## Zn3Se2Te (I-4m2), (100) surface, 8.2 Å film
HSE06 results
theoretical band gap: 2.50 eV

## hexagonal Sn2Sc6Si (P-62m), (10-10)-oriented surface, d_slab = 19.9 Å
PBEsol results
theoretical band gap: 0.00 eV

## rhombohedral BiBa2I (R-3m)
r²SCAN-L results
theoretical band gap: 1.11 eV

## orthorhombic Ta2MgS4 (Pnnm)
HSE06 results
theoretical band gap: 0.93 eV

## monoclinic TaHfS2Se2 (C2/m)
r²SCAN+rVV10+SOC results
theoretical band gap: 0.00 eV

## tetragonal CuPt4 (I4/m), (101)-oriented surface, d_slab = 9.8 Å
HSE06 results
theoretical band gap: 0.00 eV

## Ag5Al (P-62m), (10-10) surface, 17.1 Å film
r²SCAN-L results
theoretical band gap: 0.00 eV

## tetragonal Sn2SiGe3 (I-4m2), (100)-oriented surface, film thickness: 8.4 Å, termination: H
PBEsol results
theoretical band gap: 0.59 eV

## tetragonal ZnIr2Sc3 (P4/mmm), (110)-oriented surface, d_slab = 6.7 Å
r²SCAN results
theoretical band gap: 0.00 eV

## orthorhombic AlVF5 (Immm), (001)-oriented surface, d_slab = 3.8 Å
r²SCAN results
theoretical band gap: 1.33 eV

## TaPd2 (Immm)
HISS results
theoretical band gap: 0.00 eV

## trigonal Ba2SeH2 (P-3m1), (10-11)-oriented surface, d_slab = 17.3 Å
HSE06 results
theoretical band gap: 2.70 eV

## monoclinic Zr2Te3Se (Cm)
HSE06 results
theoretical band gap: 0.00 eV

## AlO (Immm)
LDA results
theoretical band gap: 1.83 eV

## tetragonal CuSc4Mg3 (P4/mmm), (110)-oriented surface, d_slab = 6.9 Å
HSE06 results
theoretical band gap: 0.00 eV

## monoclinic GaCoZr2 (P2_1/m), (010)-oriented surface, d_slab = 3.7 Å
HSE06 results
theoretical band gap: 0.00 eV